First-principles data

ordered Sn<sub>0.25</sub>Si<sub>0.75</sub>O<sub>2</sub> in Cmmm, No. 65 by MACE-MPA-0 (machine-learned potential) -> volume 9 Å^3/atom
ZrTe2, sheet, +1% uniaxial strain along a shortest lattice vector, other dimensions held by GGA-PBEsol -> density of states N(E) averaged over approximately E<sub>F</sub> ± 0.2 eV 0.294 states/eV per atom, strain-induced change in total energy 0.853 meV per atom, uniaxial membrane stress (negative in compression) 0.432 N/m